Computed values

PET-OMAD-S (machine-learned potential) predicts that TiAuAl (F-43m) has a polycrystalline shear modulus in the Voigt-Reuss-Hill approximation of 64.84 GPa, a VRH Young's modulus of 167.4 GPa, an elastic stiffness constant C11 of 198.4 GPa, an elastic stiffness constant C12 of 101.2 GPa, an elastic stiffness constant C44 of 78.64 GPa and a polycrystalline Poisson's ratio ν (Hill average) of 0.291.

PET-MAD-S 1.6 (machine-learned potential) predicts that PtPd3P (C2/m) has a polycrystalline shear modulus in the Voigt-Reuss-Hill approximation of 43.15 GPa, a VRH Young's modulus of 118.9 GPa, a polycrystalline Poisson's ratio ν (Hill average) of 0.378, a longitudinal sound velocity vl (polycrystalline) of 4.294 km s⁻¹, a polycrystalline shear wave velocity of 1.902 km s⁻¹ and a ΘD (elastic) of 258.1 K.

SevenNet-l3i5 (machine-learned potential) predicts that Sr6Sn2O (P-3m1) has a polycrystalline shear modulus in the Voigt-Reuss-Hill approximation of 5.88 GPa, a VRH Young's modulus of 16.28 GPa, an elastic stiffness constant C11 of 40.26 GPa, an elastic stiffness constant C12 of 14.48 GPa, an elastic stiffness constant C13 of 14.84 GPa and an elastic stiffness constant C33 of 41.13 GPa.

PET-OMAD-S (machine-learned potential) gives Sc5AuAl4 (P4/mmm) a polycrystalline shear modulus in the Voigt-Reuss-Hill approximation of 40.93 GPa, a VRH Young's modulus of 104.8 GPa, an elastic stiffness constant C11 of 98.12 GPa, an elastic stiffness constant C12 of 73.51 GPa, an elastic stiffness constant C13 of 68.36 GPa and an elastic stiffness constant C33 of 99.02 GPa.

MACE-MPA-0 (machine-learned potential) predicts that ordered Mg0.25Cd0.125Hg0.125Zn0.5Te (Amm2) has a polycrystalline shear modulus in the Voigt-Reuss-Hill approximation of 15.51 GPa, a VRH Young's modulus of 41.09 GPa, a frequency of the highest optical mode at Γ in the computed cell of 248.1 cm-1, a mixing enthalpy with respect to I-42m MgCdZn2Te4 and I-42m MgHgZn2Te4 of -0.025 meV/atom, a polycrystalline Poisson's ratio ν (Hill average) of 0.325 and a longitudinal sound velocity vl (polycrystalline) of 3.384 km s⁻¹.

SevenNet-l3i5 (machine-learned potential) predicts that MgCdZn4S2Se4 (P1) has a polycrystalline shear modulus in the Voigt-Reuss-Hill approximation of 19.26 GPa, a VRH Young's modulus of 51.85 GPa, a frequency of the highest optical mode at Γ in the computed cell of 315.0 cm-1, a mixing enthalpy with respect to Cm MgZn2SSe2 and Cm CdZn2SSe2 of 0.647 meV/atom, a polycrystalline Poisson's ratio ν (Hill average) of 0.346 and a longitudinal sound velocity vl (polycrystalline) of 4.261 km s⁻¹.

r2SCAN predicts that CsLu2Br7 (Cmmm) has a polycrystalline shear modulus in the Voigt-Reuss-Hill approximation of 16.31 GPa, a VRH Young's modulus of 41.60 GPa, a polycrystalline Poisson's ratio ν (Hill average) of 0.275, a longitudinal sound velocity vl (polycrystalline) of 3.257 km s⁻¹, a polycrystalline shear wave velocity of 1.814 km s⁻¹ and a ΘD (elastic) of 184.0 K.

SevenNet-0 (machine-learned potential) predicts that Hf2VC3 (I4/mmm) has a polycrystalline shear modulus in the Voigt-Reuss-Hill approximation of 120.2 GPa, a VRH Young's modulus of 313.4 GPa, an elastic stiffness constant C11 of 403.7 GPa, an elastic stiffness constant C12 of 215.5 GPa, an elastic stiffness constant C13 of 154.7 GPa and an elastic stiffness constant C33 of 537.6 GPa.

MACE-MPA-0 (machine-learned potential) predicts that Hf4Pd2Ag3Au3 (I4mm) has a polycrystalline shear modulus in the Voigt-Reuss-Hill approximation of 35.11 GPa, a VRH Young's modulus of 97.85 GPa, a frequency of the highest optical mode at Γ in the computed cell of 169.0 cm-1, a mixing enthalpy with respect to P4mm Hf2PdAu3 and P4mm Hf2PdAg3 of -1.680 meV/atom, a polycrystalline Poisson's ratio ν (Hill average) of 0.394 and a longitudinal sound velocity vl (polycrystalline) of 3.786 km s⁻¹.

SevenNet-l3i5 (machine-learned potential) predicts that Cu2NiIn (Cmcm) has a polycrystalline shear modulus in the Voigt-Reuss-Hill approximation of 31.35 GPa, a VRH Young's modulus of 86.85 GPa, a frequency of the highest optical mode at Γ in the computed cell of 228.7 cm-1, a mixing enthalpy with respect to P63/mmc Cu3In and P63/mmc Ni3In of -16.39 meV/atom, a polycrystalline Poisson's ratio ν (Hill average) of 0.385 and a longitudinal sound velocity vl (polycrystalline) of 4.300 km s⁻¹.

PBEsol predicts that YbHBr (P4/nmm) has a polycrystalline shear modulus in the Voigt-Reuss-Hill approximation of 17.74 GPa, a VRH Young's modulus of 42.16 GPa, an elastic stiffness constant C11 of 91.45 GPa, an elastic stiffness constant C12 of 15.78 GPa, an elastic stiffness constant C13 of 15.03 GPa and an elastic stiffness constant C33 of 13.20 GPa.

EAM (force field) predicts that ZrPd3 (I4/mmm) has a polycrystalline shear modulus in the Voigt-Reuss-Hill approximation of 24.08 GPa, a VRH Young's modulus of 68.80 GPa, an elastic stiffness constant C11 of 167.2 GPa, an elastic stiffness constant C12 of 155.6 GPa, an elastic stiffness constant C13 of 155.1 GPa and an elastic stiffness constant C33 of 177.6 GPa.

PET-MAD-S 1.6 (machine-learned potential) gives ordered Mg0.5Hg0.5Se0.25Te0.75 (Pm) a polycrystalline shear modulus in the Voigt-Reuss-Hill approximation of 12.63 GPa, a VRH Young's modulus of 34.21 GPa, a frequency of the highest optical mode at Γ in the computed cell of 263.3 cm-1, a polycrystalline Poisson's ratio ν (Hill average) of 0.354, a longitudinal sound velocity vl (polycrystalline) of 3.119 km s⁻¹ and a polycrystalline shear wave velocity of 1.483 km s⁻¹.

PET-OMat-S (machine-learned potential) predicts that CrAu8 (I4/mmm) has a polycrystalline shear modulus in the Voigt-Reuss-Hill approximation of 19.00 GPa, a VRH Young's modulus of 54.26 GPa, an elastic stiffness constant C11 of 154.2 GPa, an elastic stiffness constant C12 of 104.5 GPa, an elastic stiffness constant C13 of 118.3 GPa and an elastic stiffness constant C33 of 139.1 GPa.

SevenNet-l3i5 (machine-learned potential) gives Sc3SiC (Pm-3m) a polycrystalline shear modulus in the Voigt-Reuss-Hill approximation of 62.10 GPa, a VRH Young's modulus of 157.5 GPa, an elastic stiffness constant C11 of 247.2 GPa, an elastic stiffness constant C12 of 45.93 GPa, an elastic stiffness constant C44 of 44.47 GPa and a polycrystalline Poisson's ratio ν (Hill average) of 0.268.

PET-OMAD-S (machine-learned potential) predicts that ordered Cd0.5Hg0.5S0.25Te0.75 (Cm) has a polycrystalline shear modulus in the Voigt-Reuss-Hill approximation of 13.31 GPa, a VRH Young's modulus of 36.21 GPa and a polycrystalline Poisson's ratio ν (Hill average) of 0.361.

SevenNet-l3i5+D3(BJ) (machine-learned potential) predicts that MgSn2O5 (Cmc2_1) has a polycrystalline shear modulus in the Voigt-Reuss-Hill approximation of 57.25 GPa, a VRH Young's modulus of 150.4 GPa and a polycrystalline Poisson's ratio ν (Hill average) of 0.314.

PET-OMAD-S (machine-learned potential) predicts that ordered MgTe0.5S0.5 (Cm) has a polycrystalline shear modulus in the Voigt-Reuss-Hill approximation of 13.94 GPa, a VRH Young's modulus of 37.69 GPa, a mixing enthalpy with respect to P63mc MgTe and P63mc MgS of 44.74 meV/atom, a polycrystalline Poisson's ratio ν (Hill average) of 0.352, a longitudinal sound velocity vl (polycrystalline) of 4.397 km s⁻¹ and a polycrystalline shear wave velocity of 2.103 km s⁻¹.

PET-OMat-S (machine-learned potential) predicts that In5N3As2 (R-3m) has a polycrystalline shear modulus in the Voigt-Reuss-Hill approximation of 33.55 GPa, a VRH Young's modulus of 90.18 GPa, an elastic stiffness constant C11 of 133.3 GPa, an elastic stiffness constant C12 of 90.66 GPa, an elastic stiffness constant C13 of 68.47 GPa and an elastic stiffness constant C33 of 146.2 GPa.

PET-MAD-S 1.6 (machine-learned potential) gives Ti6Si2CN2 (C2) a polycrystalline shear modulus in the Voigt-Reuss-Hill approximation of 93.52 GPa, a VRH Young's modulus of 234.1 GPa, a frequency of the highest optical mode at Γ in the computed cell of 556.2 cm-1, a polycrystalline Poisson's ratio ν (Hill average) of 0.252, a longitudinal sound velocity vl (polycrystalline) of 7.951 km s⁻¹ and a polycrystalline shear wave velocity of 4.581 km s⁻¹.

PET-OMAD-S (machine-learned potential) gives HfPdIn (P-62m) a polycrystalline shear modulus in the Voigt-Reuss-Hill approximation of 46.19 GPa, a VRH Young's modulus of 124.1 GPa, an elastic stiffness constant C11 of 207.7 GPa, an elastic stiffness constant C12 of 101.2 GPa, an elastic stiffness constant C13 of 120.5 GPa and an elastic stiffness constant C33 of 128.7 GPa.

PET-OMAD-S (machine-learned potential) gives A15 Nb3Te a polycrystalline shear modulus in the Voigt-Reuss-Hill approximation of 92.84 GPa, a VRH Young's modulus of 236.2 GPa, an elastic stiffness constant C11 of 318.0 GPa, an elastic stiffness constant C12 of 100.1 GPa, an elastic stiffness constant C44 of 83.41 GPa and a polycrystalline Poisson's ratio ν (Hill average) of 0.272.

PET-MAD-S 1.6+D3(BJ) (machine-learned potential) gives Li2ZnSiSe2Te2 (C2) a polycrystalline shear modulus in the Voigt-Reuss-Hill approximation of 17.70 GPa, a VRH Young's modulus of 45.83 GPa, a polycrystalline Poisson's ratio ν (Hill average) of 0.295, a longitudinal sound velocity vl (polycrystalline) of 3.732 km s⁻¹, a polycrystalline shear wave velocity of 2.014 km s⁻¹ and a ΘD (elastic) of 229.6 K.

MACE-MPA-0 (machine-learned potential) gives SrYGa4 (I-4m2) a polycrystalline shear modulus in the Voigt-Reuss-Hill approximation of 35.86 GPa, a VRH Young's modulus of 88.88 GPa, an elastic stiffness constant C11 of 92.43 GPa, an elastic stiffness constant C12 of 40.03 GPa, an elastic stiffness constant C13 of 32.07 GPa and an elastic stiffness constant C33 of 119.6 GPa.

PET-OMat-S (machine-learned potential) gives Ca4Rh2Zn3 (C2/m) a polycrystalline shear modulus in the Voigt-Reuss-Hill approximation of 21.06 GPa, a VRH Young's modulus of 53.79 GPa, a polycrystalline Poisson's ratio ν (Hill average) of 0.277, a longitudinal sound velocity vl (polycrystalline) of 3.960 km s⁻¹, a polycrystalline shear wave velocity of 2.200 km s⁻¹ and a ΘD (elastic) of 253.5 K.

r2SCAN gives Li2BeSi (Imm2) a polycrystalline shear modulus in the Voigt-Reuss-Hill approximation of 64.68 GPa, a VRH Young's modulus of 146.1 GPa, a polycrystalline Poisson's ratio ν (Hill average) of 0.130, a longitudinal sound velocity vl (polycrystalline) of 9.238 km s⁻¹, a polycrystalline shear wave velocity of 6.026 km s⁻¹ and a ΘD (elastic) of 861.9 K.

PET-OMat-S (machine-learned potential) gives RuZnCd5 (Immm) a polycrystalline shear modulus in the Voigt-Reuss-Hill approximation of 32.49 GPa, a VRH Young's modulus of 85.55 GPa, a frequency of the highest optical mode at Γ in the computed cell of 196.6 cm-1, a polycrystalline Poisson's ratio ν (Hill average) of 0.317, a longitudinal sound velocity vl (polycrystalline) of 3.776 km s⁻¹ and a polycrystalline shear wave velocity of 1.956 km s⁻¹.

PBEsol gives Ra2AsI (R-3m) a polycrystalline shear modulus in the Voigt-Reuss-Hill approximation of 12.82 GPa, a VRH Young's modulus of 32.81 GPa, an elastic stiffness constant C11 of 44.46 GPa, an elastic stiffness constant C12 of 14.57 GPa and an elastic stiffness constant C13 of 17.94 GPa.

PET-OMat-S (machine-learned potential) predicts that Fe4PdNi7 (Cmmm) has a polycrystalline shear modulus in the Voigt-Reuss-Hill approximation of 69.74 GPa, a VRH Young's modulus of 183.3 GPa, a frequency of the highest optical mode at Γ in the computed cell of 281.7 cm-1, a mixing enthalpy with respect to Cmmm Fe5Ni7 and Cmmm Pd5Ni7 of -2.805 meV/atom, a polycrystalline Poisson's ratio ν (Hill average) of 0.314 and a longitudinal sound velocity vl (polycrystalline) of 5.372 km s⁻¹.

PBEsol gives ordered Cd0.4Hg0.6S0.4Te0.6 (R3m) a polycrystalline shear modulus in the Voigt-Reuss-Hill approximation of 14.34 GPa, a VRH Young's modulus of 39.00 GPa, an elastic stiffness constant C11 of 69.38 GPa, an elastic stiffness constant C12 of 35.92 GPa, an elastic stiffness constant C13 of 32.55 GPa and an elastic stiffness constant C33 of 77.61 GPa.

PET-OMAD-S (machine-learned potential) predicts that WPd2Pt6 (Immm) has a polycrystalline shear modulus in the Voigt-Reuss-Hill approximation of 84.72 GPa, a VRH Young's modulus of 228.7 GPa, a frequency of the highest optical mode at Γ in the computed cell of 196.2 cm-1, a mixing enthalpy with respect to I4/mmm WPt8 and I4/mmm WPd8 of -13.40 meV/atom, a polycrystalline Poisson's ratio ν (Hill average) of 0.350 and a longitudinal sound velocity vl (polycrystalline) of 4.341 km s⁻¹.

PET-OMat-S (machine-learned potential) predicts that Nb5Ni (Cmmm) has a polycrystalline shear modulus in the Voigt-Reuss-Hill approximation of 43.21 GPa, a VRH Young's modulus of 119.9 GPa, a polycrystalline Poisson's ratio ν (Hill average) of 0.388, a longitudinal sound velocity vl (polycrystalline) of 5.274 km s⁻¹, a polycrystalline shear wave velocity of 2.260 km s⁻¹ and a ΘD (elastic) of 295.0 K.